First-principles data

Q: What does PBEsol on HSE06 geometries give for a complex of a substitutional F impurity at the O site and a substitutional Cl impurity at the O site in monoclinic zirconia (charge -1, spin 1/2, on the O site with 3 Zr at a mean 2.09 Å and the O site with 3 Zr at a mean 2.09 Å, about C1 symmetry, nucleus: Zr with 7 O at 2.06 to 2.26 Å, 3.19 Å from the atom with the most spin) (remark: not checked against measurements; this charge is never the stable one)?
A: The CQ(⁹¹Zr) is -11.5 MHz.

Task: estimate the DD-PBE0 on HSE06 geometries result for a complex of a substitutional Y impurity at the Hf site and a substitutional Sc impurity at the Hf site in HZO in Pc, #7 (polar orthorhombic phase, Hf and Zr in alternate (001) planes, charge -1, spin 1/2, about C1 symmetry, nucleus: Zr with 7 O at 2.04 to 2.24 Å, 2.14 Å from the atom with the most spin) (remark: this charge is never the stable one).
Answer: CQ(⁹¹Zr) 17.6 MHz and atomic spin population (Voronoi partitioning) -0.009 electrons